First-principles data

| Compound | Case | Theory | Remark | Result |
|---|---|---|---|---|
| bare TiN(100) surface | reaction [C6H6N]* + TiBr4 → Br* + [C6H6N]TiBr3 at a full inhibitor layer of aniline (bound by aniline → C6H6N* + ½ H2; 4.5 per nm²), in-plane cell area 1.78 nm², pressure of the gas 10 Pa | transition-state theory on optB88-vdW//r2SCAN+rVV10 | not checked against measurements; other bonds change too; with estimated vibrations | log10 of the reverse rate constant in s⁻¹ (400 °C) 2.8; log10 of the rate constant of desorption of the gaseous product in s⁻¹ (400 °C) 12.2 |
| adsorbate-free amorphous HfO₂ | reaction HfCp(NMe2)3 → Hf(C5H5)(NMe2)2* + NMe2* (HfCp(NMe2)3 = (cyclopentadienyl)tris(dimethylamido)hafnium), in-plane cell area 1.19 nm², pressure of the gas 10 Pa | transition-state theory on HSE06-D3(BJ)//r2SCAN+rVV10 | r2SCAN+rVV10 missed its lab check on sticking probabilities; crowded by its periodic images; one patch of a glass that a learned potential made | Arrhenius activation energy of the reaction from the adsorbed state (250 °C) 0.33 eV; log10 of the rate constant of the reaction from the adsorbed state in s⁻¹ (250 °C) 10.5 |
| Ru (10-10), bare | reaction RuO4 → RuO3* + O*, surface cell area 0.92 nm² | r2SCAN+rVV10 | this method missed its lab check on barriers; a higher saddle may lie on the way; other bonds change too; r2SCAN+rVV10's magnetism here may be an artefact | transition-state energy (relative to the separated reactants) -7.16 eV |
| non-crystalline SiO₂ with 4.1 surface OH groups per square nanometer | reaction O-[C3H9Si]* + Cu(dmap)2 → O-Cu(dmap)* + [C3H9Si]dmap (Cu(dmap)2 = bis(1-dimethylamino-2-propoxo)copper) at a full inhibitor layer of (dimethylamino)trimethylsilane (bound by SiMe3(NMe2) + H* → SiC3H9* + C2H7N; 2.8 per nm²), less one molecule per cell,, in-plane cell area 1.45 nm², pressure of the gas 10 Pa | transition-state theory on r2SCAN+rVV10 | not checked against measurements; an unconfirmed saddle; one patch of a glass that a learned potential made; the slab has a lower form; with estimated vibrations | log10 of the net rate per site in s⁻¹, ignoring competing reactions (150 °C) -16.2; log10 of the net rate per site in s⁻¹, ignoring competing reactions (250 °C) -13.7; log10 of the net rate per site in s⁻¹, ignoring competing reactions (350 °C) -12.0 |
| Cu (100), bare | HfCl4 adsorbed on a full inhibitor layer of butanethiol (bound by BuSH → C4H9S* + ½ H2; 5.9 per nm²), in-plane cell area 1.01 nm², pressure of the gas 10 Pa | transition-state theory on r2SCAN+rVV10 | not checked against measurements; with estimated vibrations | log10 of the equilibrium fractional coverage by the intact molecule, ignoring reactions (250 °C) -10.2 |
| bare W(110) | reaction [C6H12BO2]* + Hf(NMe2)4 → NMe2* + [C6H12BO2]Hf(NMe2)3* (Hf(NMe2)4 = tetrakis(dimethylamido)hafnium) at a full inhibitor layer of pinacolborane (bound by HBpin → BC6H12O2* + ½ H2; 2.7 per nm²), 1.48 nm² cell, gas at 10 Pa | transition-state theory on rev-vdW-DF2//r2SCAN+rVV10 | not checked against measurements; from a constrained structure, not a true saddle; the final products' energy is unknown; with estimated vibrations | log10 of the net rate per site in s⁻¹, ignoring competing reactions (150 °C) -56.8; log10 of the net rate per site in s⁻¹, ignoring competing reactions (250 °C) -47.2; log10 of the net rate per site in s⁻¹, ignoring competing reactions (350 °C) -40.7 |